First-principles data

Pd5Bi2 (space group C2/m) was studied in r²SCAN, where its C44 equals 24.9 GPa, its C55 equals 29.5 GPa, its C66 equals 27.0 GPa, its C15 equals -3.5 GPa, its C25 equals -2.9 GPa and its C35 equals 8.4 GPa.